Simulation summary

r²SCAN+rVV10 shifted to the HSE06 gap predicts that C8H10CuN4O6 (P-1) has a refractive index at long wavelengths of 1.73, an electronic permittivity of 3.00, a refractive index at 589 nm of 1.77, a birefringence at long wavelengths of 0.387, a birefringence at 589 nm of 0.436 and a Abbe number of 25.